Calculated properties

Mg2HfGa5 in C2/m, Si substituting for Ga (Si_Ga) (next to 8 Ga and 4 Hf), site fraction 1/20
functional: DFT (r2SCAN)
remark: doubtful
DOS near E_F (about ±0.4 eV): 0.332 states/eV per atom

In7GaP7Sb in Cm, neutral Ga-on-In antisite (site 4 of 7), 32-atom cell
functional: PBE0-1/3
calculated largest energy gap near the Fermi level: 1.851 eV
calculated gap between the highest occupied and lowest unoccupied levels: 1.851 eV

Cs2TlTiCl6 in Fm-3m
functional: DFT (r2SCAN)
largest on-site spin moment: 0.871 μ_B

Ti2VO4 in Fdd2, (100) surface plane, 4.7 Å thick film
functional: DFT (r2SCAN)
remark: doubtful
E_vac − E_F: 3.44 eV

ordered HfS1.5Te0.5, atomically thin sheet
functional: hybrid DFT (HSE06)
ionization potential (IP): 5.43 eV

Mg2YCu2Ge2 in R-3m, In substituting for Ge, 1 in 8
functional: DFT (r2SCAN)
ΔE_sub: 0.86 eV

Ti5Ni3 in Im-3m
functional: DFT-LDA
formation energy from the elements: -0.26 eV/atom

NbWMo, (110) film, about 8 Å thick ({10-10} on the underlying hexagonal axes), with Co for the outermost W
functional: DFT (r2SCAN)
E_vac − E_F: 3.72 eV

ordered ThTlAuSe0.5S2.5 in Amm2
functional: DFT (r2SCAN)
remark: doubtful: it includes the strain energy of another functional's geometry
formation energy from the elements: -1.25 eV/atom

Sr2CaAg2 in P4/mbm, Eu substituting for Sr (Eu_Sr), site fraction 1/12
functional: DFT (PBEsol)
DOS near E_F (about ±0.4 eV): 0.808 states/eV per atom
electron spin polarization in an energy window around E_F: 20.30 %
cell spin magnetic moment: 7.249 μ_B
largest on-site spin moment: 6.896 μ_B

MgZr2Mo in P4/mmm, (110) surface plane, 4.8 Å thick film
functional: hybrid DFT (HSE06)
remark: doubtful: it includes the strain energy of another functional's geometry
surface energy γ: 1.66 J m⁻²

TiGeO4 in C2/m, (110) surface plane, 10.5 Å thick film
functional: HISS
calculated minimum direct band gap: 5.342 eV